According to LAK on r2SCAN geometries, a Ga atom (neighbours O at 1.83, 1.84 and 1.86 Å; H at 1.65 Å; nearest metal Zn at 3.08 Å; 1.65 Å from the defect) at an O vacancy holding one H (charge +1; as H on metal; the missing O was bonded to 1 Ga and 2 Zn; nearest metals Ga at 1.8 Å, Zn at 2.1 Å, Zn at 2.8 Å, Zn at 3.2 Å and Zn at 3.3 Å) in non-crystalline In–Ga–Zn oxide with [In]:[Ga]:[Zn] = 1:1:4 (remark: such values missed their lab check; a learned potential made the glass) has a ⁷¹Ga C_Q of -5.6 MHz and an EFG tensor asymmetry of 0.28.
According to r2SCAN+rVV10//rev-vdW-DF2, Al(N(CH3)2)3 adsorbed on Al/Ru-terminated RuAl(110) (remark: the same calculation in rev-vdW-DF2 missed its lab check on binding energies; the slab's lower magnetic state isn't used) has a ΔG_ads (harmonic approximation, 200 °C, 10 Pa) of -1.76 eV, a ΔG_ads (harmonic approximation, 300 °C, 10 Pa) of -1.42 eV and a ΔG_ads (harmonic approximation, 400 °C, 10 Pa) of -1.09 eV.
According to r2SCAN molecular dynamics, one impact of a neutral 15 eV Ar atom on silicon (100) (clean p(2×2) buckled-dimer starting surface, added fluorine coverage 13.5 nm⁻²) (incident along the normal, on a line that passes 0.72 Å from F 1.0 Å above the top and 1.81 Å from Si 0.2 Å below the top, slab at 0 K, at the moment of the greatest force on the projectile) (remark: one trajectory, not a mean) has an instantaneous force on the projectile of 18.0 eV/Å, a distance from the impinging particle to its closest fluorine neighbor of 1.71 Å, a depth of the impinging particle referenced to the topmost atom of the host (positive downwards) of -2.24 Å and an instantaneous projectile kinetic energy of 7.09 eV.
According to r2SCAN-D4//ωB97X-D3(BJ), the gas-phase ion-pair formation e⁻ + Fe(CO)4(NMe3) → Fe(CO)4⁻ + NMe3⁺ + e⁻ (remark: not checked against measurements; the double hybrid and the other functionals disagree) has a thermochemical threshold E_th(0 K) of 6.16 eV.
According to r2SCAN meta-GGA, an O atom (bonded to 2 Ga and 1 Zn; 3.28 Å from the defect) at an O vacancy holding one H (charge -1; as H on metal; the missing O was bonded to 2 Ga and 2 Zn; nearest metals Ga at 1.7 Å, Zn at 2.1 Å, Ga at 2.3 Å, Zn at 2.4 Å and Zn at 2.8 Å) in gallium zinc oxide (amorphous, 1 Ga per 1 Zn) (remark: not checked against measurements; a learned potential made the glass; it may ionize in a larger cell; metals trap two of the electrons; without the cell's charged background, about 0.2 eV higher per unit of positive charge; with the core hole its sign may differ) has an initial-state O 1s binding energy relative to the average for oxygen in the defect-free film of -0.28 eV and an O 1s binding energy shift without final-state effects, relative to the same atom in the absence of the defect of 0.00 eV.
At the RPBE//r2SCAN+rVV10 level, the removal of one surface atom as SrCl2(g) on initially bare SrO-terminated tetragonal SrTiO3(001) surface with 2 Cl in place of each of 2.5 O per nm² (1.21 nm² cell) (remark: not checked against measurements; a rebuilt layer, which a real surface needn't reach; an upper bound) shows a lowest removal energy found among the sites, with any ligands supplied by the surface of 2.55 eV.
According to r2SCAN+rVV10//rev-vdW-DF2, the overall reaction 5 Ti[N(CH3)2]4(g) + 3 Si2H6(g) → Ti5Si3(s) + 20 CH3NCH2(g) + 13 H2(g) + 3 SiH4(g) (remark: this method missed its lab check, putting depositions too far uphill) has a ΔE_el for the reaction of 28.85 eV, a free energy change of the reaction at 200 °C, 1 bar of each gas of 7.14 eV, a free energy change of the reaction at 300 °C, 1 bar of each gas of 3.35 eV and a free energy change of the reaction at 400 °C, 1 bar of each gas of -0.46 eV.
At the r2SCAN meta-GGA level, Cd on Ga's site at the Sb core of the 90° Shockley partial in GaSb (space group F-43m) (Burgers vector 1/6⟨112⟩, line along ⟨110⟩, glide plane (111), core structure: glide set, with the double-period reconstruction, one defect per 17.3 Å of line) shows a d_NN(Cd), bulk, q = -1 of 2.75 Å and a Löwdin atomic charge on Cd in the bulk (q = -1) of 1.20 e.
According to r2SCAN meta-GGA, a regular Si atom (as a self-trapping site) near the interface of SiO2 on Si3N4 (5.4 Å into the amorphous Si3N4 from interface 1, at a site bonded to 4 N, Fermi level at the VBM of amorphous Si3N4) (remark: one site in one model; not checked against measurements) has an E_f(q = 0) relative to the neutral as-built site of 0.00 eV.
According to PBEsol on HSE06 geometries, a pair made of Ge on the La site and N on the O site in A-La2O3 (charge +1, spin 1/2, on the O site with 4 La at a mean 2.39 Å, about C1 symmetry, nucleus: La with 6 O at 2.35 to 2.75 Å and 1 N at 2.61 Å, 2.61 Å from the atom with the most spin) (remark: this charge is never the stable one; the isotropic part lacks core polarization) has an isotropic HFCC for lanthanum-139 of -3.72 MHz and an axial component T of the ¹³⁹La A-tensor (A∥ = a_iso + 2T) of 8.22 MHz.
At the r2SCAN meta-GGA level, an O atom (bonded to 1 Ga and 2 Zn; 3.22 Å from the defect) at an O vacancy holding one H (charge +1; as H on metal; the missing O was bonded to 1 Ga and 3 Zn; nearest metals Zn at 1.8 Å, Zn at 1.9 Å, Zn at 2.8 Å, Ga at 3.0 Å and Zn at 3.2 Å) in gallium zinc oxide (amorphous, 1 Ga per 2 Zn) (remark: not checked against measurements; a learned potential made the glass; includes a lasting rearrangement of the glass; without the cell's charged background, about 0.2 eV higher per unit of positive charge; with the core hole its sign may differ) shows an initial-state O 1s binding energy relative to the average for oxygen in the defect-free film of -0.23 eV and an O 1s binding energy shift without final-state effects, relative to the same atom in the absence of the defect of 0.06 eV.
According to HSE06 on r2SCAN geometries, a Zn atom (bonded to 4 O at 1.93 to 2.02 Å) in indium zinc oxide (amorphous, 1 In per 3 Zn) (defect-free, quenched sample 7) (remark: such values missed their lab check; a learned potential made the glass) has a ⁶⁷Zn quadrupole coupling constant (C_Q) of 17.8 MHz.
At the r2SCAN meta-GGA level, a pair made of Be on the In site and O on the P site in In1 P1 (charge 0, C3v symmetry, local vibrational mode: the 6th highest of 8, in a phonon gap) shows a fractional contribution of the defect's beryllium atom to the kinetic energy of the mode of 0.24, a kinetic energy fraction of the mode localised on the largest contributor of the 3 P neighbours at 2.17 Å from the defect Be of 0.18, a fraction of the mode's kinetic energy on a P atom 2.17 Å from the defect's Be atom (2nd largest fraction among 3 such atoms) of 0.17, a kinetic energy fraction of the mode localised on the 3rd largest contributor of the 3 P neighbours at 2.17 Å from the defect Be of 0.17, a fractional contribution of the defect's oxygen atom to the kinetic energy of the mode of 0.04 and a vibration angle of the defect's Be atom from a ⟨111⟩ direction of 0 degrees.
According to ωB97X-D3(BJ), the abstraction MoOCl4(g) + GeH3(g) → MoOCl3(g) + GeH3Cl(g) has a distance between the Mo and Cl atoms of the reacting bond in the first reactant of 2.27 Å, a MBO(Mo–Cl) for the reacting bond in the first reactant of 1.09 and a Mo partial charge in the first reactant (Hirshfeld scheme) of 0.82 e.
At the r2SCAN on r2SCAN+rVV10 geometries level, a C atom (in CH3; bonded to 3 H, and to Al of the surface) of the adsorbed product of the step OMe* → O* + CH3* (earlier: OMe is adsorbed alone) on bare Al(111) slab (coverage 0.91 per nm²) (remark: the product may have lower forms) shows a ground-state partial charge on C from Bader analysis of -0.73 e, a Bader charge of C with the core hole (hole charge included) of -1.34 e and an extra electrons in the adsorbate's Bader volumes with the core hole relative to the ground state (overestimate of charge transfer) of 0.33.
At the r2SCAN meta-GGA level, a Zn atom (bonded to 5 O; to 4 O without the defect; 3.20 Å from the defect) at interstitial H (charge -1; as H on metal; nearest metals Ga at 1.6 Å, Ga at 2.7 Å, Zn at 2.8 Å, Zn at 3.0 Å and Ga at 3.0 Å) in gallium zinc oxide (amorphous, 2 Ga per 1 Zn) (remark: not checked against measurements; a learned potential made the glass; usually not the lowest form at this charge; includes a lasting rearrangement of the glass; without the cell's charged background, about 0.2 eV higher per unit of positive charge; with the core hole its sign may differ) shows an initial-state Zn 1s binding energy relative to the average for zinc in the defect-free film of -0.59 eV and a Zn 1s binding energy shift without final-state effects, relative to the same atom in the absence of the defect of -0.84 eV.
According to DD-r2SCAN, a H interstitial in Te1 Zn1 (net spin 0 μB at charge +1 and 1 μB at charge 0) (remark: one charge is never the lowest (negative U); such barriers missed their lab check, and real ones can be far lower) has a Marcus barrier for conduction-band electron capture by the +1 charge state of 0.01 eV, a ΔE_b for hole capture, q = 0 (classical, from potential energy curves along the configuration coordinate) of 0.84 eV and a Marcus barrier for hole capture in charge state 0 of 0.25 eV.
According to CCSD(T)//ωB97X-D3(BJ), the gas-phase dissociative ionization e⁻ + Ni(MeCp)F → Ni(MeCp) + F⁺ + 2 e⁻ (remark: not checked against measurements) has a thermochemical threshold E_th(0 K) of 22.62 eV.
At the LC-ωPBE-D3(BJ)/SMD//B3LYP-D4 with no outer waters level, the aqueous conversion of [Mg(C2H3O2)(OH)(H2O)4] (octahedral, singlet, ligand bound by 1 carboxyl O) to [Mg(C2H3O2)(OH)(H2O)3] (octahedral, singlet, ligand bound by 2 carboxyl O) (balanced by liquid water; ligand, in any protonation state: acetate) (remark: not checked against measurements) shows a ΔG° at 25 °C of -6.0 kJ mol⁻¹.
According to r2SCAN meta-GGA, interstitial H near the SiO2/Si(001) interface with 1.5% in-plane biaxial tension (1.2 Å into the amorphous SiO2 from interface 1, bonded to 1 Si at charge +1, bonded to 1 H at charge -1) (remark: one site in one model; one charge is only metastable; includes a wider rearrangement of the stack; its rebonding leaves an atom further out short of a bond; the H stays a proton, with its electrons on the stack's own atoms; the same calculation in HSE06 missed its lab check) has a defect level (+1/0) above E_V of silicon of 1.03 eV.
At the ωB97M-V/SMD//B3LYP-D4 with no outer waters level, the water-solvated [Zr(C7H5O2)(OH)3(H2O)2] complex (distorted octahedral, singlet, ligand bound by 1 carboxyl O; ligand, in any protonation state: benzoate) shows an E_HOMO of -9.540 eV, a LUMO energy (may be a diffuse state) of 0.519 eV, a solvation energy from a continuum solvent model of -145.7 kJ mol⁻¹ and a dipole magnitude of 9.57 D.
According to HSE06-D3(BJ) on r2SCAN+rVV10 geometries, one Cl atom on freestanding h-BN monolayer with a 4-atom nanopore (one B and its 3 nearest neighbours missing) (remark: r2SCAN+rVV10 missed the one such barrier measured; bonds of the sheet break open; partly strain, at r2SCAN+rVV10's lattice constant) has an E(TS) − E(sheet) − E(free atom) for passage through the sheet of -1.41 eV, a relative energy at the transition state for passing through the sheet (reference ½ Cl2) of -0.09 eV and a ΔE_TS (permeation, pristine-sheet adatom reference) of -0.91 eV.
According to ωB97M-V/C-PCM//B3LYP-D4, the aqueous cleavage of the Si-H bond of Si(OSiH3)(SiH3)2-H (a cluster model of silicon's native oxide) by acid hydrolysis with H3O⁺ (3 further explicit waters, etchant at 1 mol/L, an alternative to the lowest path found, associative path) (remark: this method missed its lab check; a structure keeps a stray imaginary mode; probably too high, as the hydronium must stay beside the bond) has a Gibbs free energy barrier at 25 °C (largest rise from the reactants or any preceding minimum) of 144.9 kJ mol⁻¹.
At the PBE0-D3(BJ)//ωB97X-D3(BJ) level, the reactant complex of the gas-phase oxidative addition CuI + N2H4 → Cu(NH2)2I (singlet) (remark: not checked against measurements) shows a ΔH(298 K) relative to separated reactants of -146.9 kJ mol⁻¹.
At the r2SCAN meta-GGA level, missing oxygen atom in amorphous In-Nb oxide with an In-to-Nb atomic ratio of 5:1 (12 sampled sites that can trap electrons, Fermi level at the conduction band minimum) (remark: a learned potential made the glass; not checked against measurements; single trapped electrons weren't searched, and may be lower in hybrids) shows a fraction of sites where charge state +2 has the lowest formation energy of 100 %.
According to HISS, P on S's site in zinc-blende ZnS (space group F-43m) (net spin 0 μB at charge +3 and 1 μB at charge +2) (remark: it has rearranged away from the named sites; one charge is never the lowest (negative U)) has a mass-weighted displacement ΔQ between charge states +3 and +2 of 8.44 amu^½ Å and a largest atomic displacement between the +3 and +2 charge states of 0.71 Å.
According to r2SCAN meta-GGA, P42/mnm SnO2 containing 5.7×10²⁰ P atoms/cm³ in place of 2.08% of the Sn atoms (periodic array of neutral dopants, at the undoped r2SCAN lattice, no spin-orbit coupling) (remark: not checked against measurements) has a shift of the valence band maximum on doping, referenced to the host atomic cores of 0.048 eV, a Bloch character retained by the valence band edge of 91 %, a fraction of the valence band edge state on phosphorus of 0.0 %, an E_C(doped) − E_C(undoped) with the host cores aligned of -0.123 eV, a fraction of spectral weight preserved at the conduction band edge of 98 % and a P-projected weight of the conduction-band edge of 1.5 %.
According to r2SCAN meta-GGA, an O atom (bonded to 1 In and 3 Zn; 2.96 Å from the defect) at an O vacancy (charge 0; the missing O was bonded to 2 In and 2 Zn; nearest metals In at 1.8 Å, Zn at 1.8 Å, Zn at 2.5 Å, In at 2.7 Å and Zn at 3.1 Å) in indium zinc oxide (amorphous, 1 In per 2 Zn) (remark: not checked against measurements; a learned potential made the glass; with the core hole its sign may differ) has an initial-state O 1s binding energy relative to the average for oxygen in the defect-free film of 0.11 eV and an O 1s binding energy shift without final-state effects, relative to the same atom in the absence of the defect of 0.28 eV.
At the rev-vdW-DF2 level, the reaction Sc(acac)3* → Sc(acac)2* + acac* on Al/Sc-terminated Al3Sc(111) precovered with 1.5 acac per nm² (2.03 nm² cell, acac: acetylacetonate) (remark: the saddle has no imaginary mode on a rigid slab; DFT didn't follow the whole path) shows a transition-state Sc–O bond length for the bond being broken of 3.29 Å, a Bader charge on the adsorbate in the transition state (net) of -2.77 e and a zero-point energy correction to the forward activation energy of -0.03 eV.
At the PBEsol ΔSCF on r2SCAN+rVV10 geometries level, a C atom (bonded to H, N and C; one of 2 alike) of intact adsorbed pyridine on bare anatase TiO2(101) (coverage 0.86 per nm²) (remark: not checked against measurements) shows a ΔBE(C 1s) relative to C bonded to H, N and C in gaseous pyridine of -0.07 eV.
At the HSE06 on r2SCAN geometries level, Ta-doped InGaZnO4 (R3m, 11.1% of Zn sites substituted, 1.4×10²¹ cm⁻³) (crystal with Ga and Zn in separate layers, periodic array of neutral dopants, at the undoped r2SCAN lattice, site symmetry m, no spin-orbit coupling) (remark: not checked against measurements; another form is close in energy, and other methods may prefer it; one dopant per cell can't show mixed charge states) shows a number of free electrons per dopant atom of 2.
According to GGA-PBEsol, monoclinic Hf0.5Zr0.5O2, space group P21/c, doped with holmium (18.8% of cation sites) and containing 4.69% compensating oxygen vacancies (stress-free, one quasi-random Hf13Zr13Ho6O61 cell) (remark: not checked against measurements) has a shortest pseudocubic lattice parameter of 5.183 Å, an intermediate pseudocubic lattice parameter of 5.212 Å and a maximum pseudocubic lattice parameter of 5.324 Å.